Computed values

With LDA, we obtain for neutral V_Sr (16-fold site) in Sr5Al5Sn [P-6m2, hexagonal] (44-atom simulation cell) a near-Fermi-level density of states (DOS, window half-width ≈ 0.4 eV) of 0.504 states/eV per atom. With rMS-RPBEl, we obtain for neutral Ca_Pt (next to 2 Ca and 5 La) in CaLa3Pt2 [Pmc21, orthorhombic] (24-atom simulation cell) a near-Fermi-level density of states (DOS, window half-width ≈ 0.4 eV) of 0.952 states/eV per atom. Calculations on Si substituting for Ga in MnGa4 [R-3m] (1 in 24) with PBEsol yield a near-Fermi-level density of states (DOS, window half-width ≈ 0.4 eV) of 0.424 states/eV per atom, a total spin magnetic moment of the cell of 0.000 μB and a highest spin moment of any atom of 1.127 μB. Calculations on Ca substituting for Sr (14-fold site) in Sr3CuSn3 [P-1] (1 in 12) with PBEsol yield a near-Fermi-level density of states (DOS, window half-width ≈ 0.4 eV) of 0.370 states/eV per atom. Calculations on Cd_In in CuIn2Bi2 [C2/c, monoclinic] (1/12 substitution) with LDA yield a near-Fermi-level density of states (DOS, window half-width ≈ 0.4 eV) of 0.388 states/eV per atom. Calculations on Pd_Ni in TaNi4Cu [F-43m, cubic] (1/16 substitution) with HSE06 yield a near-Fermi-level density of states (DOS, window half-width ≈ 0.4 eV) of 0.478 states/eV per atom. Calculations on neutral V_Ga (site 1 of 4) in Ga4Al4N7As [Cm, monoclinic] (32-atom simulation cell) with PBEsol (remark: doubtful: a missing or small moment may come from starting with too little spin, or none) yield a near-Fermi-level density of states (DOS, window half-width ≈ 0.4 eV) of 0.160 states/eV per atom. Calculations on HfZr3Co4Ni4In4 [P-43m, cubic] with HSE12s yield a near-Fermi-level density of states (DOS, window half-width ≈ 0.4 eV) of 0.234 states/eV per atom, a spin polarisation in the vicinity of the Fermi level of 15.65 %, a highest spin moment of any atom of 1.875 μB and a mixing energy relative to HfCoNiIn and ZrCoNiIn in the F-43m structure of 0.182 meV/atom.